First-principles data

We ran HSE06@PBE on MgTeO in #146 and found that its calculated direct gap Eg,dir is 1.024 eV.
We ran WC on a sheet of Bi2Te2Se (strained +3% along both in-plane axes) (remark: doubtful) and found that its electron affinity χ is 5.70 eV.
We ran PBE on Co3PtGeSi3 in #146 (+2.4% isotropic strain within the (0001) plane) and found that its unit cell dimension a is 6.618 angstrom, its lattice parameter c is 7.943 angstrom, its crystallographic density Dx is 8.745 g cm⁻³, its avg. NN distance rNN is 2.369 angstrom, its shortest Co–neighbor distance in the first coordination shell is 2.345 angstrom and its largest Co–ligand distance in the first coordination shell is 2.900 angstrom.
We ran PW91 on AlSb in Pmmn and found that its calculated energy band gap is 0.00 eV. When AlSb (sphalerite, F-43m) is measured, the band gap is 1.58 eV (300 K, indirect).
We ran PBEsol on Bi2FeAlO6 in #148 (+1% isotropic strain within the (0001) plane) and found that its magnetic moment per atom is 0.50 μB/atom.
When MgZnW2O8 in #3 is calculated with PBE, the direction-averaged hole mass mh (harmonic mean) is 2.414 m_0.
We ran GW (G0W0 from PBE) on Mg3ZnO4 in #65 (uniaxial [010] strain of -2.4%, laterally clamped) and found that its calculated direct gap Eg,dir is 5.547 eV.
When Pt5RuGe2Si in #6 (+1% isotropic strain within the (100) plane) is calculated with PBEsol, the DOS within ~0.2 eV of EF is 0.525 states/eV per atom.